{"compound": "alpha-quartz SiO2", "space_group": "#154", "system": "pair made of a vacant O site and interstitial H (Vac_O–H_i), net magnetization 1 μB (q = 0), 0 μB (q = -1), metastable geometry for q = 0", "method": "HISS", "remark": "one charge is never the lowest (negative U); such values missed their lab check", "Franck–Condon relaxation energy in charge state 0 after a vertical transition from charge state -1 [eV]": 2.38, "Franck–Condon relaxation energy in charge state -1 after a vertical transition from charge state 0 [eV]": 2.84}
{"compound": "TaN", "space_group": "#187", "system": "V_Ta–P complex, P coordinated by 2 N", "method": "r2SCAN", "remark": "not checked against measurements; the small cell strains the interstitial, raising its energy", "Eb of interstitial P to the vacancy (no ZPE, Eb > 0 for attraction) [eV]": 5.58, "interstitial P–vacancy binding energy including zero-point energy (positive = attractive) [eV]": 5.63}
{"compound": "amorphous oxide of In and Ga in the atomic ratio 1:2", "system": "In atom (bonded to 6 O; to 5 O without the defect; 3.21 Å from the defect) at an O vacancy (charge 0; the missing O was bonded to 3 Ga; nearest metals Ga at 1.4 Å, Ga at 1.6 Å, Ga at 2.3 Å, In at 3.2 Å and In at 3.7 Å)", "method": "r2SCAN", "remark": "not checked against measurements; a learned potential made the glass; includes a lasting rearrangement of the glass; with the core hole its sign may differ", "initial-state indium 1s core-electron binding energy minus its mean value in the film without defects [eV]": -0.03, "initial-state In 1s core-level binding energy shift relative to the same atom in the defect-free structure [eV]": -0.28}
{"compound": "shorted capacitor of polar (Pca21) Hf0.5Zr0.5O2 (001) on Ti-ended TiN(111) and under RuAl(110)", "system": "8 cation planes thick, ordered alloy, rock-salt TiN and CsCl-type RuAl strained to fit the film, abrupt single-domain model, polarization counted from cubic fluorite, polarized away from the top interface", "method": "PBEsol with a finer k-mesh on r2SCAN+rVV10 geometries", "remark": "the same calculation in HSE06 missed its lab check; the film became distorted at an interface", "Φn (P pointing away from the interface) [eV]": 1.30, "n-type Schottky barrier with polarisation pointing towards the interface [eV]": 0.28, "depth of the valence-band maximum below the electrode Fermi level (P away from the interface) [eV]": 2.69, "φBp at the interface where P points from the film into the electrode [eV]": 3.71}
{"compound": "O vacancy near the interface of monoclinic HfO2(001) on amorphous SiO2", "system": "2.0 Å from interface 1 on the amorphous SiO2 side", "method": "TASK", "remark": "one site in one model; a nearby site is lower; a lower state of another sort isn't counted; the same calculation in HSE06 missed its lab check", "+2/0 transition energy with respect to the valence-band top of monoclinic HfO2 [eV]": 3.32}
{"compound": "P", "space_group": "#64", "system": "orthorhombic black phosphorus, a < c < b setting, relaxed uniaxial [100] tension", "method": "r2SCAN+rVV10", "volume strain εV in tension at ε = 15% [%]": -3.5, "volume strain εV in tension at ε = 17.5% [%]": -3.1, "volume strain εV in tension at ε = 20% [%]": -2.6}
{"compound": "bound reactant pair Rh(acac)(CO)/PH3 ahead of the gas-phase oxidative addition to RhH(acac)(PH2)(CO)", "system": "singlet; acac: acetylacetonate", "method": "ωB97X-D3(BJ)", "S_rel (298 K, 1 bar, separated reactants as zero) [J/(mol K)]": -154.2, "sum of Hirshfeld charges on the atoms of the first reactant [e]": -0.17}
{"compound": "shorted metal-ferroelectric-metal structure of Pca2_1 Hf0.5Zr0.5O2(001) with W(110) as top and bottom electrodes", "system": "8-cation-plane film, ordered cation arrangement, bcc W electrodes strained in-plane to match the film, sharp interfaces, single domain, P referenced to the cubic fluorite phase and pointing up, O interstitial between cation planes 4 and 5 counted from the bottom, 1 per 79 Å², charge-neutral supercell", "method": "r2SCAN+rVV10", "remark": "not checked against measurements", "shortest relaxed O–Zr distance from the added O [Å]": 2.13, "distance from the added O to the nearest O (after relaxation) [Å]": 1.46, "shortest relaxed O–Hf distance from the added O [Å]": 2.09}
{"compound": "CuAu-I ordered InGaAs2", "space_group": "P-4m2", "system": "S on As's site next to a vacancy of As, In and Ga in alternate (001) planes (the real alloy is mostly random), charge 0, C1 symmetry", "method": "r2SCAN", "S–Ga separation averaged over 2 neighbours of the defect's sulfur atom (64-site supercell, single-k-point sampling) [Å]": 2.426, "net spin magnetic moment [μB]": 0}
{"compound": "short-circuited ZrN(111)/Al0.75Y0.25N(0001)/ZrN(111) capacitor with a wurtzite film and Zr-terminated electrodes", "system": "tFE = 8 cation layers, ordered alloy (minority-cation zigzag chains), B1-ZrN strained to match the FE, single domain, abrupt electrode/FE interfaces", "method": "RPBE on r2SCAN+rVV10 geometries", "remark": "not checked against measurements; carriers spilled into the film in r2SCAN+rVV10, so barriers and fields reflect a pinned band edge, not the interface", "electric field across the film thickness (negative when opposing the polarisation) [MV/cm]": 8.9}
{"compound": "InGaZnO4", "space_group": "#10", "system": "pair made of Mg on the Zn site and a vacant Zn site (MgZn–VZn), ordered cation arrangement, net magnetization 1 μB (q = +1), 0 μB (q = 0)", "method": "r2SCAN + one-dimensional multiphonon theory with HSE06 coupling", "remark": "one charge is never the lowest (negative U); the spin is unsure; from an extrapolated curve; such values missed their lab check badly, and real capture can be far faster", "direct MPE hole capture cross section at 300 K (initial charge 0) [cm²]": 4.6e-16}
{"compound": "an O vacancy with added H near the interface of amorphous SiO2 on β-Ga2O3(-201)", "system": "1.0 Å into the β-Ga2O3 from interface 1", "method": "HSE06", "remark": "one site in one model; one charge is only metastable; this method missed its lab check", "(0/-1) defect level above EV of β-Ga2O3 [eV]": 4.34}
{"compound": "ordered Ga0.25Al0.75P", "space_group": "#215", "system": "Pb on the Al site (PbAl), chemically ordered alloy", "method": "DD-RSH-CAM", "remark": "a lower state may be missing; this method missed its lab check on levels", "zero-phonon transition energy for hole capture by the q = 0 defect [eV]": 2.02, "relaxation energy for hole capture in charge state 0 [eV]": 0.25, "mean energy of the phonons coupled to hole capture by a centre of charge 0 [meV]": 39, "lower limit on the Huang–Rhys factor for hole capture by a center of charge 0": 6.4, "classical energy barrier for hole capture by multiphonon emission at charge 0 [eV]": 3.14, "photoluminescence peak energy for radiative recombination of a valence-band hole with the defect in charge state 0 [eV]": 1.77}
{"compound": "cassiterite (SnO2)", "system": "Cd on the Sn site (CdSn), net magnetization 2 μB (q = 0), 1 μB (q = -1)", "method": "HISS", "generalised configuration coordinate offset ΔQ between the 0 and -1 charge states [amu^½ Å]": 6.64, "maximum atomic displacement between charge states 0 and -1 [Å]": 0.42}
{"compound": "gas-phase dissociation ZrPh(OMe)3 → Zr(OMe)3 + Ph", "method": "r2SCAN-D4//ωB97X-D3(BJ)", "remark": "not checked against measurements", "D_0 [eV]": 3.24}
{"compound": "alpha-Al2O3", "space_group": "#167", "system": "Re on the Al site (ReAl), charge +2, spin 1, about C1 symmetry, nucleus: O with 3 Al at 1.88 to 2.05 Å and 1 Re at 1.95 Å, 1.95 Å from the atom with the most spin", "method": "DD-PBE0 on HSE06 geometries", "¹⁷O A_iso [MHz]": -3.75, "axial component of the ¹⁷O hyperfine tensor, (A∥ − A_iso)/2 [MHz]": 5.31, "¹⁷O quadrupolar coupling constant CQ [MHz]": -3.12, "N↑ − N↓ in the atom's Voronoi cell [electrons]": 0.126}
{"compound": "pristine Cu2O (111) facet", "system": "C atom (bonded to 3 H and N; one of 2 alike) of intact adsorbed SiMe3(NMe2), at a coverage of 0.81/nm²", "method": "PBEsol ΔSCF on r2SCAN+rVV10 geometries", "remark": "not checked against measurements; another termination may be more stable; the surface is metastable, as it has a lower form", "shift in carbon 1s binding energy from its value for C bonded to 3 H and one N in N,N-dimethyltrimethylsilylamine vapour [eV]": -0.26}
{"compound": "Mn diffusion along the Σ5 (210)[001] symmetric tilt grain boundary in fcc Ir", "method": "PBEsol", "remark": "the same calculation in r2SCAN missed its lab check", "segregation energy referenced to the solute's lowest-energy site in bulk Ir (negative values favor segregation) [eV]": -0.06}
{"compound": "bare InAs(110)", "system": "recoil ejection of In from the surface, kick along the outward normal to the In atom, which has 3 In-As bonds to the surface and lies 0.72 Å below the highest atom, 1.57 nm² cell at 0 K", "method": "r2SCAN+rVV10 on r2SCAN geometries", "remark": "not checked against measurements", "energy cost of removing a neutral indium atom with all atomic positions fixed [eV]": 5.73}
{"compound": "individual bismuth adatom on the surface of monolayer 1T-PtSe2", "method": "PBEsol", "remark": "the same calculation in r2SCAN+rVV10 missed its lab check on metal adatoms; a closer site of lower spin may have been missed", "atomic adsorption energy with respect to the isolated atom (negative means binding) [eV]": -0.874}
{"compound": "near-interfacial V_Ge center in a GeO2-on-Ge(001) stack", "system": "d = 0.1 Å from interface 2 into a-GeO2, first shell 1 Ge / 3 O", "method": "HSE06", "remark": "one site in one model; one charge is only metastable; includes a wider rearrangement of the stack; not converged with the cell's size; this method missed its lab check", "Fermi energy relative to the Ge VBM at which charge states +2 and 0 are equally stable [eV]": -0.54, "E_CBM(Ge) − ε(+2/0) [eV]": 1.20, "thermodynamic charge-state transition energy (+2/0) measured from the valence band top of amorphous GeO2 [eV]": 2.63, "(+2/0) charge transition level below the CBM of amorphous GeO2 [eV]": 2.55}
{"compound": "interstitial oxygen near the interface between amorphous HfO2 and the underlying amorphous In2O3", "system": "distance to interface 1 = 6.9 Å, in a-In2O3, CN(O) = 2 at q = +2, CN(In) = 4 at q = -2", "method": "r2SCAN", "remark": "one site in one model; a metastable level in HSE06; the glass itself may hold the carrier; its depth differs with its charge; the same calculation in HSE06 missed its lab check", "thermodynamic charge-state transition energy (+2/+1) measured from the valence band top of amorphous In2O3 [eV]": 0.54, "thermodynamic charge-state transition energy (+1/0) measured from the valence band top of amorphous In2O3 [eV]": 0.63, "thermodynamic charge-state transition energy (-1/-2) measured from the valence band top of amorphous In2O3 [eV]": 0.63}
{"compound": "monoclinic HfO2", "space_group": "P21/c", "system": "C on O's site next to Si on Hf's site, on the O site with 3 Hf neighbours at a mean 2.08 Å, net spin 1 μB at charge +3 and 0 μB at charge +2", "method": "HISS + one-dimensional multiphonon theory with HSE06 coupling", "remark": "it has rearranged away from the named sites; other routes probably dominate; such values missed their lab check badly, and real capture can be far faster", "direct NMP electron capture cross section, 300 K, charge state +3 [cm²]": 3.3e-19}
{"compound": "amorphous In-Ga oxide (In:Ga = 1:5)", "system": "O atom (bonded to 3 Ga; 2.99 Å from the defect) at an O vacancy (charge +2; the missing O was bonded to 4 Ga; nearest metals Ga at 2.1 Å, Ga at 2.3 Å, Ga at 2.4 Å, Ga at 2.7 Å and Ga at 3.1 Å)", "method": "LAK on r2SCAN geometries", "remark": "such values missed their lab check; a learned potential made the glass; includes a lasting rearrangement of the glass", "¹⁷O quadrupole coupling constant (C_Q) [MHz]": 6.73}